Calculated properties

formula, symmetry, theory, remark, CBM effective mass [m0]
TiSn3SSe7, P3m1, SCAN, -, 0.74
monoclinic AgPO3, C2/m, HSE06 hybrid DFT, -, 0.46
Mg2FeH6, Fm-3m, LDA (VWN), -, 0.85
monoclinic Na3Ir3SeS5, Cm, GGA-PBEsol, doubtful, 0.34